When Si-site Ca in 3C-silicon carbide is calculated with HSE06, the shortest Ca–C bond length, q = -2 is 2.21 Å and the Ca displacement from the ideal lattice site, charge state -2 is 0.01 Å.
When a Ca substitutional in cubic diamond (carbon) is calculated with DD-RSH-CAM, the shortest Ca–C bond length, q = -1 is 1.89 Å, the Ca displacement from the ideal lattice site, charge state -1 is 0.36 Å, the shortest Ca–C bond length, q = -2 is 1.93 Å and the Ca displacement from the ideal lattice site, charge state -2 is 0.14 Å.